DFT results

Task: estimate the PBEsol result for polar orthorhombic (Pca21) Hf0.5Zr0.5O2 with Eu on 6.25% of the cation sites and compensating vacancies on 1.56% of the O sites (stress-free, one quasi-random Hf15Zr15Eu2O63 cell) (remark: not checked against measurements; 4f levels left out).
Answer: calculated band-gap energy (counting any defect levels) 3.37 eV